DFT results

When SiCH3 adsorbed on Co(0001) is calculated with rev-vdW-DF2, the nearest surface Co distance from adsorbate Si is 2.23 Å, the internal C-H bond length of the adsorbate is 1.10 Å and the internal C-Si bond length of the adsorbate is 1.87 Å.
We ran rev-vdW-DF2 on SiH* on Co/Si-terminated CoSi(100) and found that its nearest surface Co distance from adsorbate Si is 2.36 Å, its minimum Si-Si bond length between adsorbate and surface is 2.46 Å, its nearest surface Co distance from adsorbate H is 1.57 Å and its internal Si-H bond length of the adsorbate is 1.84 Å.
We ran r²SCAN+rVV10 on SiH2(NMe2)2 adsorbed on bare CoSi2(111), ending in a Si-Co-Si trilayer (molecularly adsorbed at 0.91 per nm²) (remark: partly dissociated, with a bond stretched by over 18%) and found that its minimum Si-Co distance between adsorbate Si and surface Co is 2.36 Å, its minimum N-Si distance between adsorbate N and surface Si is 1.85 Å, its largest Si-N bond length change upon adsorption is 0.340 Å and its largest C-N bond length change upon adsorption is 0.025 Å.